Calculated properties

[rigid-ion Morse (force field)] NiSiO3 (R-3), -0.75% uniaxial strain along [0001]: strain-induced change in total energy = 0.566 meV atom⁻¹, applied uniaxial stress (σ > 0 for tension) = -2.652 GPa
[DFT-HSE06] SrScAu2Ga2 (#164): heat of formation = -0.8 eV/atom
[DFT-HSE06] Ag5H3F2 (#12): DOS within ~0.2 eV of EF = 0.085 states/eV per atom
[rVV10] HfNbSe2Te2 (#164): heat of formation = -0.7 eV/atom
[r2SCAN+D3(BJ)] Ca3Sb2S4Te2 (#166): calculated lowest direct band-gap energy E_dir = 1.324 eV
[SevenNet-0+D3(BJ) (machine-learned potential)] Sr2ZnTe2F2 (#115), +1.2% (100) biaxial strain: strain-induced change in total energy = 1.430 meV atom⁻¹, mean in-plane normal stress in the tension-positive convention = 0.812 GPa
[HSE12s] ScZrRuCu (#44): calculated VBM–CBM gap = 0.0 eV
[r2SCAN0] Rb2Li2ThO4 (C2/m): calculated VBM–CBM gap = 5.3 eV
[Stillinger-Weber (force field)] CdHgSSe (#160) (remark: without LO-TO splitting): highest-frequency Γ mode without LO–TO splitting = 357 1/cm
[BEEF-vdW] MgHg2ZnS4 (I-42m): heat of formation = -0.6 eV/atom
[PBEsol+D3(BJ)] ZnGa2STe2Se (#1): orientationally averaged effective hole mass (harmonic average) = 0.203 m0, energy of mixing ΔE_mix (reference states: ZnGa2SSe3 and ZnGa2STe3, both in space group P1) = 14.17 meV atom⁻¹
[AM05] TiVSi2 (#71): calculated VBM–CBM gap = 0.0 eV